Computed values

With r²SCAN+rVV10, we obtain for NiAs-type scandium monotelluride (#194) a ρ_calc of 5.66 g/cm³, an energy relative to the most stable decomposition products of -16 meV/atom, an atomisation energy per atom of 4.72 eV/atom and a density of states at the Fermi level of 0.68 per eV per atom. In experiments on it, the density is 5.65 g/cm³ (hexagonal, 298 K).